| crystal | symmetry | system | method | result |
|---|---|---|---|---|
| zinc tin antimonide | P4̄m2 | (001) slab, 4.7 Å film | DFT-PBEsol | mean distance to the closest neighbouring atom 2.877 angstrom; geometric slab thickness excluding atomic radii 3.552 angstrom; smallest interatomic separation 2.877 angstrom |
| CdSe | - | (110) film, about 8 Å thick, with Te for the outermost Se | DFT-PBEsol | mean distance to the closest neighbouring atom 2.775 angstrom; out-of-plane distance between the outermost atoms 6.761 angstrom; first-neighbor distance from a substitutional site to the film's host atoms 2.889 angstrom |
| ZrTiN | Pmn2₁ | (100) slab, 4.8 Å film | DFT-PBE | mean distance to the closest neighbouring atom 2.029 angstrom; geometric slab thickness excluding atomic radii 3.108 angstrom; smallest interatomic separation 1.933 angstrom |
| rock-salt titanium nitride | - | (110) slab, 7.4 Å film | DFT-PBEsol | mean distance to the closest neighbouring atom 2.014 angstrom; geometric slab thickness excluding atomic radii 5.894 angstrom; smallest interatomic separation 1.970 angstrom |
| CdI2-type FeBr2 | P-3m1 | sheet, 2 layers | rev-vdW-DF2 | mean distance to the closest neighbouring atom 2.602 angstrom; out-of-plane distance between the outermost atoms 9.243 angstrom; mean interlayer distance 6.224 angstrom |
| Al₃N₂As | Imm2 | (100) slab, 6.6 Å film | DFT-PBE | mean distance to the closest neighbouring atom 1.947 angstrom; geometric slab thickness excluding atomic radii 6.488 angstrom; smallest interatomic separation 1.816 angstrom |
| orthorhombic tridymite (silica) | C222₁ | (110) slab, 8.8 Å film | DFT-PBE | mean distance to the closest neighbouring atom 1.614 angstrom; geometric slab thickness excluding atomic radii 6.580 angstrom; smallest interatomic separation 1.548 angstrom |
| GaAl4P4As | Cm | (010) surface, 5.9 Å film | DFT-PBE | mean distance to the closest neighbouring atom 2.367 angstrom; geometric slab thickness excluding atomic radii 4.556 angstrom; smallest interatomic separation 2.333 angstrom |
| Mg₂ZnO₃ | Immm | (010) slab, 8.6 Å film | DFT-PBE | mean distance to the closest neighbouring atom 2.119 angstrom; geometric slab thickness excluding atomic radii 6.509 angstrom; smallest interatomic separation 2.089 angstrom |
| PdIn | - | (110)-cut slab, about 14 Å thick, with Al for the outermost In | DFT-PBEsol | mean distance to the closest neighbouring atom 2.705 angstrom; out-of-plane distance between the outermost atoms 11.15 angstrom; first-neighbor distance from a substitutional site to the film's host atoms 2.626 angstrom |
| aluminum | - | (0001)-cut slab, about 12 Å thick, with Ge for the outermost Al | DFT-PBE | mean distance to the closest neighbouring atom 2.840 angstrom; out-of-plane distance between the outermost atoms 9.367 angstrom; first-neighbor distance from a substitutional site to the film's host atoms 2.850 angstrom |
| PtNiGe₂ | - | (010)-cut slab, about 11 Å thick (on the ordered crystal's own axes), with Al for the outermost Ge | DFT-PBE | mean distance to the closest neighbouring atom 2.435 angstrom; out-of-plane distance between the outermost atoms 9.883 angstrom; first-neighbor distance from a substitutional site to the film's host atoms 2.387 angstrom |
| GeCSi6 | Cm | (010) surface, 7.4 Å film | DFT-PBE | mean distance to the closest neighbouring atom 2.117 angstrom; geometric slab thickness excluding atomic radii 6.656 angstrom; smallest interatomic separation 1.810 angstrom |
| YAl₃N₄ | P3m1 | (112̄0) slab, 8.2 Å film | DFT-PBE | mean distance to the closest neighbouring atom 1.909 angstrom; geometric slab thickness excluding atomic radii 7.481 angstrom; smallest interatomic separation 1.800 angstrom |
| Heusler TiFe₂Sn | - | (110) slab, 6.3 Å film | DFT-PBEsol | mean distance to the closest neighbouring atom 2.529 angstrom; geometric slab thickness excluding atomic radii 4.802 angstrom; smallest interatomic separation 2.482 angstrom |
| wurtzite cadmium sulfide | - | (101̄0) slab, 14.3 Å film | DFT (r2SCAN) | mean distance to the closest neighbouring atom 2.503 angstrom; geometric slab thickness excluding atomic radii 12.45 angstrom; smallest interatomic separation 2.420 angstrom |